DFT results

compound; space group; method; result
Br7 Cd2 Cs2 K1; I4/mmm, No. 139; r²SCAN+rVV10; m_e* 0.39 m_e
Cl6 Fr3 Np1; C2/m, No. 12; r²SCAN+rVV10 shifted to the HSE06 gap; "direct absorption onset at α = 1 μm⁻¹ 4.46 eV; calculated absorption onset relative to the band gap 1.09 eV; direct absorption onset at α = 10 μm⁻¹ 4.71 eV; direct optical absorption coefficient α at λ = 589 nm 0.00 per μm; maximum theoretical PV efficiency for a 0.5-micrometer-thick absorber (direct absorption only) 0.2 %"
Nb4Ru7Ge6; Im-3m; DFT (r2SCAN); enthalpy of formation -0.33 eV atom⁻¹
As5 Sb1 Y7; Cmcm, No. 63; r²SCAN+rVV10; "Y 4d electron count per atom (filled states) 2.0; Sb 5s electron count per atom (filled states) 1.5; centroid of the occupied Sb 5s PDOS (E_F = 0) -9.70 eV; Sb 5p electron count per atom (filled states) 4.0; centroid of the occupied Sb 5p PDOS (E_F = 0) -2.87 eV; As 4s electron count per atom (filled states) 1.5"